Compound; Space group; Method; Formation energy [eV/atom]; experimental value
moissanite-6H (SiC); -; DFT-r2SCAN; -0.3; formation enthalpy = -65.2 kJ/mol (6H, 298 K)
hexagonal Laves phase MgIr2; -; DFT-r2SCAN; -0.3; -
tetragonal Dy5Au2Sb; I4/mcm; DFT-r2SCAN; -0.9; -
monoclinic YSb3Se6; P2_1/m; r2SCAN+rVV10; -0.8; -
HgCd2Te2S; Imm2; r2SCAN+rVV10; -0.4; -
monoclinic PbGeS2; P2_1/m; r2SCAN+rVV10; -0.4; -
hexagonal TaV3Se8; P-6m2; r2SCAN+rVV10; -0.9; -
rhombohedral CsIO3; R3m; DFT-r2SCAN; -1.0; CsIO3 (phase not stated): formation enthalpy = -525.9 kJ/mol, or -1.09 eV/atom (298 K)
hexagonal Zr4CuO2; P6_3/mmc; DFT-r2SCAN; -1.5; -
hexagonal BaCa3; P6_3/mmc; r2SCAN+rVV10; 0.0; -
Li4CaP2; R-3m; r2SCANh; -1.0; -
CdTi2O5; Cmcm; DFT-HSE06; -2.7; -
NbCoGe; Pnma; DFT-PBEsol; -0.5; -
skutterudite RhAs3; -; DFT-r2SCAN; -0.5; -
trigonal GeTe2; P-3m1; r2SCAN+rVV10; 0.1; -
monoclinic Na2Ti4O9; C2/m; DFT-r2SCAN; -3.1; -